Computed values

With PET-OMat-S (machine-learned potential), we obtain for NaZnHCl2 (Pmmm) a lowest Γ-point phonon frequency excluding acoustic modes (imaginary reported as negative) of -44.65 cm^-1.